DFT results

Task: estimate the DFT (r2SCAN) result for Mg5Sr [P6/mmm, No. 191].
Answer: ΔEf -0.05 eV per atom